DFT results

Calculations on Pt(MeCp)Me3 adsorbed on amorphous HfO2 with 6.7 F per nm² (coverage 0.84 per nm², intact) with r2SCAN+rVV10 (remark: one small patch, and a learned potential made the glass; the surface is metastable, as it has a lower form) yield a shortest bond from adsorbate C to surface Hf of 2.94 Å, a largest change in Pt-C bond length on adsorption of 0.045 Å and a largest change in C-C bond length on adsorption of 0.020 Å.